First-principles data

- gaseous CuF(NH2)⁺, triplet, cation of: amidofluorocopper: ωB97X-D3(BJ) (remark: a ground state's spin is unsure) d(Cu–F) 1.689 Å, d(Cu–N) 1.913 Å, θ_F-Cu-N 180 deg
- gaseous CuF(vtms)⁻, doublet, anion of: fluoro(vinyltrimethylsilane)copper: ωB97X-D3(BJ) d(Cu–F) 1.846 Å, shortest central atom–ligand distance d(Cu–C) 1.974 Å, longest Cu–C distance from the central atom to a ligand 2.146 Å, F-Cu-vtms angle 162 degrees